## Si dangling bond (backed by three N) with P in place of the Si near the interface of SiO2 on Si3N4 (model 2), 2.3 Å into the a-Si3N4 from interface 1
DFT-r2SCAN results
remark: one site in one model; one charge is only metastable; the glass itself may hold the carrier; the same calculation in HSE06 missed its lab check
thermodynamic charge-state transition energy (+1/0) measured from the valence band top of amorphous Si3N4: -0.42 eV